Computed values

monoclinic Bi6MoO9Cl6 (0 0 1) surface in C2/m, #12 by band alignment in G0W0 (on r2SCAN's bands) → E_vac − E_VBM at the G0W0 level 9.04 eV, one-shot GW electron affinity at the most stable facet 6.83 eV
orthorhombic La2ThTe5 in Pnma, #62 by r2SCAN → ΔE_f -1.74 eV/atom
IrZnAl2 in Fm-3m by r2SCAN+rVV10 → ΔE_f -0.46 eV/atom
hexagonal osmium monoboride in P-6m2, #187 by r2SCAN → density ρ 16.18 g/cm³, energy above the lowest-energy combination of other phases -16 meV/atom, crystal binding energy relative to isolated atoms 7.42 eV/atom, DOS(E_F) 0.24 per eV per atom
trigonal GeSi11C12 in P31m, #157 by r2SCANh → ΔE_f -0.25 eV/atom
Sc6Nb2C7H in Fm-3m by r2SCAN → V/N 12.1 Å^3/atom
MgCuZn in Imma, (211) surface by r2SCAN → surface energy σ 1.32 J m⁻²
rhombohedral CsPtGa2 (0001) surface in R-3m, #166 by r2SCAN → surface energy σ 0.35 J m⁻²
triclinic ZnFe2(SeO4)4 in P-1, #2 by r2SCAN+U (remark: the magnetic order is undecided) → maximum local magnetic moment 4.04 μB, magnetization 0.00 T, magnetic energy difference ΔE = E_other − E_FM (lowest-energy other order) -1 meV per magnetic atom
trigonal Ni9Pd4SiTe25 (0001) surface in P3, #143 by the study of adsorption in HSE06+D4 (starting from r2SCAN's structures) → sulfur adsorption energy E_ads at the HSE06-D4 level -0.72 eV
scheelite-type CaMoO4 in I41/a, ion: H, by: interstitial, directions: 3 by a learned potential (on structures that it relaxed and DFT didn't) → ML-potential 3D percolation barrier for interstitial H migration 0.68 eV
triclinic Ba6Mo5O20(BO3) in P-1, #2 by r2SCAN+U → ΔE_f -2.64 eV/atom
cubic magnesium stannide, H_i center by r2SCAN (remark: may include the filling of a band) → binding energy (BE) of one additional H atom -1.07 eV
Pr2Os3 in Immm, (001) surface by RPBE → energy of nitrogen adsorption with the revised Perdew–Burke–Ernzerhof (RPBE) functional -0.64 eV
hexagonal Zr4CdAl3C5Bi2 in P-6m2, #187 by r2SCAN → calculated band gap E_g 0.00 eV
monoclinic Nb18Sb11HTe31 in Cm, #8, nonmagnetic calculation by r2SCAN+rVV10 → density ρ 8.02 g/cm³, crystal binding energy relative to isolated atoms 4.28 eV/atom
orthorhombic Sr9In2As6Te3 in Pmmn, #59, V_Te (q = 0) center, in the tellurium-rich limit by r2SCAN+rVV10 → ΔE_f 3.92 eV
orthorhombic Fe6Co5Si in Imm2, #44 by r2SCAN → density ρ 8.09 g/cm³, energy above the lowest-energy combination of other phases 17 meV/atom, crystal binding energy relative to isolated atoms 4.94 eV/atom, DOS(E_F) 0.20 per eV per atom
trigonal Ti6O (0001) surface in P-31c, #163 by r2SCAN → vacuum work function 4.29 eV
triclinic Ca4Pb4Mg4W3TeO24 in P1, #1 by r2SCAN+rVV10 → net spin moment 0.00 Bohr magnetons per atom
rhombohedral BiSc3S6 in R3, #146 by r2SCAN → shear modulus 33 GPa, elastic modulus 88 GPa
orthorhombic KTiRu2O6 in Cmcm, #63 by r2SCAN → bulk modulus 63 GPa
Bi2SCl4 in I4/mcm by r2SCAN+D4 → bulk modulus 18 GPa
rhombohedral SrSnAs2 in R-3m, #166 by HSE06 with spin-orbit coupling → decrease in the HSE06 bandgap on including SOC 0.00 eV
orthorhombic Tl2Ga2Se3S in Aea2, #41 by DD-r2SCANH with spin-orbit coupling → calculated band gap E_g 1.56 eV
TlMg3Zn8Te12 in P1, (010) surface by r2SCAN → surface energy σ 0.32 J m⁻²
monoclinic Ni2Fe3Te4 in C2/m, #12 by r2SCAN → calculated band gap E_g 0.00 eV
rhombohedral Co4Ga3Ge in R-3m, #166 by r2SCAN → bulk modulus 184 GPa
trigonal CdTi9S16 in P-3m1, #164 by r2SCAN → ΔE_f -1.51 eV/atom
hexagonal Mg2RhGa in P6_3/mmc, #194 by r2SCAN+rVV10 → net spin moment 0.00 Bohr magnetons per atom
CaPtSn2 in Immm by r2SCAN (remark: another defect is cheaper) → minimum swap energy ΔE_swap over pairs of unlike atoms 1.73 eV
orthorhombic ScTaC in Imma, #74 by r2SCAN → ΔE_f -0.59 eV/atom